DFT results

diamond-cubic Ge(001) surface (space group Fd-3m, #227), 7.1 Å film, hydrogen-capped
functional: DFT-PBEsol
electron affinity: 3.46 eV

Hf2Ge3SiN8 (space group Pm)
functional: DFT-PBE
electron band mass: 0.34 mₑ

wurtzite GaN (space group P63mc, #186)
functional: DFT-PBE
calculated VBM–CBM gap: 1.71 eV
measured: band gap 3.4 eV (bulk)

TiZrCN(110) surface (space group P4/mmm, #123), 9.0 Å film
functional: DFT-PBEsol
surface energy γ: 1.35 J m-2

HfSiC2 (space group R3m, #160), As(C) center (next to 1 Hf and 3 Si), 1 in 14
functional: r2SCAN+rVV10
remark: doubtful
net μ_spin per cell: 0.987 μB

Mg2Hg2Se3S (space group Fmm2, #42)
functional: DFT-PBEsol
calculated VBM–CBM gap: 0.65 eV

HgMgS2, (110) film, about 11 Å thick ({100} on the underlying cubic axes), with Pb for the outermost Hg
functional: DFT-PBEsol
electron work function: 3.78 eV

ordered ZnS0.75Se0.25 (space group P3m1, #156), neutral V(Zn) center (site 4 of 4), 32-atom cell
functional: DFT-PBEsol
remark: doubtful: the moment doesn't fit the electron count, so bands are partly filled on this k-mesh
net μ_spin per cell: 0.802 μB
maximum site-projected spin moment: 0.119 μB

Al3BiAsSb (space group P3m1), (11-20) surface, 6.4 Å film
functional: DFT-HSE06
calculated minimum direct band gap: 0.691 eV

AlYO3(11-20) surface (space group P3m1, #156), 5.0 Å film
functional: SevenNet-0 (machine-learned potential)
surface energy γ: 0.27 J m-2

LuTiN2 (space group P4/mmm), (110) surface, 6.7 Å film
functional: DFT-PBE
calculated VBM–CBM gap: 0.00 eV

Li3Ag2F5 (space group Immm, #71)
functional: SevenNet-0 (machine-learned potential)
remark: doubtful: it relaxed to a cell whose proportions differ from the given one's by over 8%
average volume per atom: 12.0 Å^3/atom

CdAl2SO3 (space group R-3m, #166)
functional: DFT-r2SCAN
electron band mass: 0.30 mₑ

CoNiSi(001) surface (space group Pnma, #62), 10.5 Å film
functional: DFT-PBEsol
mean density of states in a window of roughly ±0.2 eV centred on EF: 0.949 states/eV per atom

NaYbS2 (space group R-3m), (11-20) surface, 7.7 Å film
functional: DFT-r2SCAN
remark: 4f levels left out
electron affinity: 2.31 eV

2H-SnS2 (space group P-3m1, #164), 2D slab, 3 layers
functional: DFT-HSE06
calculated minimum direct band gap: 2.559 eV
measured: bulk SnS2 (CdI2 type, P-3m1): smallest direct gap 2.88 eV (single crystal, forbidden direct transitions, optical absorption)

In3GaSe3S (space group P3m1, #156), Sb(Se) center (site 2 of 3), under -1.5% of biaxial strain in the (0001) plane (on the ordered crystal's own axes), 16.7% Sb
functional: PBE+D3(BJ)
remark: doubtful
net μ_spin per cell: 0.184 μB
maximum site-projected spin moment: 0.063 μB

monoclinic InGaO3(001) surface (space group C2/m, #12), 17.9 Å film
functional: MACE-MPA-0 (machine-learned potential)
surface energy γ: 1.27 J m-2

Ba2SbVO6 (space group Pm, #6)
functional: DFT-PBEsol
average volume per atom: 17.5 Å^3/atom

In2Al3As4Sb (space group R3m), neutral In vacancy (next to 3 As and 1 Sb), 30-atom cell
functional: DFT-PBEsol
mean outward displacement of first-shell atoms from the defect site: -0.405 Å
largest displacement magnitude among host-lattice atoms: 0.482 Å

ordered Cs0.8Rb0.2F(010) surface (space group C2/m, #12), 4.3 Å film
functional: HSE06@PBE
ionization potential: 7.02 eV

ordered GaAs0.5Sb0.5(11-20) surface (space group P3m1, #156), 6.3 Å film
functional: vdW-DF2
calculated VBM–CBM gap: 0.50 eV
measured: bulk GaAs0.5Sb0.5 (alloy, F-43m): band gap 0.81 eV

ordered CdS0.25Se0.75(010) surface (space group Cm, #8), 10.8 Å film
functional: DFT-PBE
surface energy γ: 0.25 J m-2

Sc4InN5 (space group I4/mmm)
functional: DFT-PBEsol
remark: without LO-TO splitting
maximum zone-center phonon frequency (no LO-TO splitting): 630 cm^-1